DFT results

| Compound | Space group | Functional | Remark | Formation enthalpy [eV atom⁻¹] |
|---|---|---|---|---|
| Nb₅Ta₂ | R-3m | HSE06 | doubtful: it includes the strain energy of another functional's geometry | 0.00 |